Calculated properties

TlSn2PTe2 (P-3m1) by r2SCAN+rVV10 => total magnetic moment per atom 0.00 μB per atom
La4Ir6O19 (I23), non-spin-polarized by DFT-r2SCAN => crystal density 8.95 g/cm³, crystal binding energy relative to isolated atoms 5.77 eV atom⁻¹, density of states at the Fermi level 0.569 per eV per atom
LiAl3V2S8 (Imm2) by DFT-r2SCAN => 58.4 nm reflectivity calculated with time-dependent DFT 14.4 %, 30.4 nm reflectivity calculated with time-dependent DFT 0.18 %, TDDFT absorption depth at 58.4 nm 15.5 nm, TDDFT absorption depth at 30.4 nm 118.3 nm
Cd2AsI (P-4m2) by r2SCAN+rVV10 with independent particles and HSE06's gap, where absorption reaches 1 per μm => photon energy at which the absorption coefficient reaches 1 μm⁻¹ 1.47 eV
BaPbHfTiS6 (P21/m) by DFT-r2SCAN => volume 23.2 Å3/atom
Bi2CdSe2S2 (R-3m), (0001) surface by r2SCAN+D4 => ionization potential 6.01 eV
RhTiSbO6 (P42nm) by r2SCAN, quasi-harmonic to first order => mean linear thermal expansion coefficient at 300 K from r2SCAN 3.8 ppm/K, r²SCAN mean coefficient of linear thermal expansion (CLTE) between 300 and 1000 K 5.2 ppm/K, Grüneisen γ (300 K, r²SCAN) 0.92, r2SCAN thermal pressure coefficient at 300 K 2.51 MPa/K
SrCa7Sb8S16F8 (P1) by r2SCAN+rVV10 => ΔHf -1.95 eV atom⁻¹
Cu4SiPS4 (I-4) by DFT-r2SCAN => hyperbolic window width ΔE 0.00 eV, C* 21, lightness in CIE L*a*b* colour space 52, redness (a*) 18, CIE b* 10, smallest eigenvalue of the plasma frequency tensor 1.56 eV
Ti5Cd2C3 (R-3m) by DFT-PBEsol => minimum eigenvalue of the electron-phonon resistivity tensor ρe-ph at 300 K 12.81 μΩ·cm, maximum-to-minimum directional resistivity ratio 9.56, electron-phonon resistivity at 77 K in the Ziman approximation 2.18 μΩ·cm, phonon-limited (1/ρ)(dρ/dT) at T = 300 K 0.417 % per K, Drude transport lifetime τtr at T = 300 K 20.3 fs, DFT-PBEsol intraband plasma frequency 3.64 eV
ReRuOsB6 (P-3m1), (10-12) surface by DFT-r2SCAN => work function Φ 5.14 eV
Tl2NiMnO6 (R3) by r2SCAN+U => electron density-of-states effective mass 0.21 m_0, hole density-of-states effective mass 3.96 m_0, minimum energy separation to the next conduction band for states near the CBM 1.42 eV, electron effective mass in the lightest direction 0.25 m_0, electron effective mass in the heaviest direction 0.36 m_0, energy separation between the CBM and the opposite-spin conduction band edge 0.04 eV
CsNaSn2Sb2 (R-3m) by r2SCAN's bands fitted to HSE06's (with spin-orbit coupling) => HSE06+SOC band gap of the bands used 0.37 eV
NO2F (Cc), (11-1) surface by r2SCAN+rVV10 => surface energy 0.10 J m-2
Sb2OSeS (C2/m) by HSE06+D3 => static dielectric constant ε0 64.1
NaMgB4 (P6/mmm), spin-orbit: if heavy by isotropic Eliashberg theory in r2SCAN => isotropic Eliashberg Tc 20.9 K
SrSnO2 (C2/c) by TASK => calculated min. direct gap minus Eg (TASK mGGA) 0.06 eV
Ac8Sn4O3 (Pmm2) by r2SCAN+rVV10 => crystal density 8.28 g/cm³, crystal binding energy relative to isolated atoms 5.29 eV atom⁻¹, density of states at the Fermi level 0.301 per eV per atom
Ga5As5H5I2BrCl2 (Pmn21) by an independent-particle absorption spectrum (r2SCAN, shifted to HSE06's gap) => calculated optical absorption edge minus bandgap 0.25 eV, optical anisotropy Δn (589 nm) 0.330, optical constant n at 589 nm 2.50
TiPt6Sn (P4/mmm) by r2SCAN with the coupling to phonons => electronic specific heat coefficient γ calculated with r2SCAN 5.85 mJ/(mol K²)
CdZnTeI2 (Imm2) by DFT-r2SCAN => volume 37.6 Å3/atom
TiNbS4 (P63/mmc) by r2SCAN+rVV10 => volume 19.3 Å3/atom
Cs8ZnIn10 (P4/nnc) by DFT-r2SCAN => crystal density 4.26 g/cm³, decomposition energy ΔEd (compound minus competing phases) -2 meV per atom, crystal binding energy relative to isolated atoms 1.90 eV atom⁻¹
AlGeO2N (Cc) by DFT-r2SCAN => volume 9.3 Å3/atom
NaGaSnP2 (P63mc) by r2SCAN+rVV10 => compression modulus 51 GPa
InAl2Sb3 (Imm2), (010) surface by r2SCAN+rVV10 => surface energy 0.67 J m-2
Sc3BeB5 (P-62m) by a learned potential, harmonic, on a structure that the potential relaxed and DFT didn't => minimum optical mode frequency at Γ from a machine-learning force field (MLFF, imaginary modes negative) 249 cm-1, highest Γ-point phonon frequency without LO-TO splitting (machine-learning potential) 741 cm-1, MLIP-predicted frequency of the softest cell-doubling mode (negative for an unstable mode) 196 cm-1, frequency of the most unstable phonon mode with a machine-learned interatomic potential (negative, or 0 if all modes are stable) 0 cm-1, highest phonon wavenumber calculated with a machine-learning force field 747 cm-1, average phonon frequency from a machine-learning interatomic potential 465 cm-1
ScSiTe3 (R-3) by HSE06+D3 => volume 28.2 Å3/atom
K6Ta3Nb3O12(BO3)4 (Pmc21) by DFT-r2SCAN => volume 13.2 Å3/atom
YNb3S6 (P6322), start: r²SCAN, carriers: electrons by G0W0 from r2SCAN => G₀W₀ conduction-band effective mass in the light-mass direction 0.53 m_0, maximum eigenvalue of the G0W0 electron effective mass tensor 0.76 m_0, assured electron density-of-states effective mass (G0W0) 1.35 m_0, electron complexity factor (G0W0) 2.9, assured electron complexity factor (G0W0) 2.9
Tl2AgGa3Al4S12 (P21) by DFT-r2SCAN => volume 23.5 Å3/atom
Gd2CuTiO6 (P21/m) by r2SCAN+U, with HSE06's ε∞ => highest Γ-point phonon frequency including LO–TO splitting 735 cm-1, largest principal refractive index 2.24